Calculations on WRu2B5 (P-6m2) (species: O2) with r2SCAN meta-GGA yield an energy liberated on incorporation of O2 of 8.02 eV per molecule and a first-step O2 uptake by mass of 5.5 %.
With r2SCAN meta-GGA, we obtain for YNi4In (F-43m) (species: O2) an energy liberated on incorporation of O2 of 10.70 eV per molecule and a first-step O2 uptake by mass of 2.2 %.
Calculations on Na2B3C3 (P-62m) (species: O2) with r2SCAN meta-GGA yield an energy liberated on incorporation of O2 of 9.80 eV per molecule and a first-step O2 uptake by mass of 5.6 %.
Calculations on MgHg (Pm-3m) (species: O2) with r2SCAN meta-GGA yield an energy liberated on incorporation of O2 of 10.99 eV per molecule and a first-step O2 uptake by mass of 7.1 %.
Calculations on Cs5Ag3Cl4 (P-3m1) (species: O2) with vdW-DF3-opt2 yield an energy liberated on incorporation of O2 of 6.71 eV per molecule and a first-step O2 uptake by mass of 0.8 %.
With r2SCAN meta-GGA, we obtain for Hf4Sn3B4 (R3m) (species: O2) an energy liberated on incorporation of O2 of 10.58 eV per molecule and a first-step O2 uptake by mass of 5.7 %.
Calculations on LiPd3Al6 (P-3m1) (species: O2) with r2SCAN meta-GGA yield an energy liberated on incorporation of O2 of 11.23 eV per molecule and a first-step O2 uptake by mass of 6.6 %.
With r2SCAN+rVV10, we obtain for ZnBN (P-3m1) (species: O2) an energy liberated on incorporation of O2 of 6.66 eV per molecule and a first-step O2 uptake by mass of 17.7 %.